First-principles data

CuAuSn (#139), Pd incorporated on the Cu sublattice, substituted fraction x = 1/10 by HISS → density of states N(E) averaged over approximately EF ± 0.4 eV 0.239 states/eV per atom
popovite (Cu5As2O10), neutral Cu on the As site, 34 atoms/cell by GGA-PBEsol (remark: doubtful: the moment doesn't fit the electron count, so bands are partly filled on this k-mesh) → density of states N(E) averaged over approximately EF ± 0.4 eV 0.521 states/eV per atom, spin polarisation of the electronic states near the Fermi level -5.77 %, net magnetic moment of the simulation cell (spin only) 1.473 μB, largest on-site spin moment 0.450 μB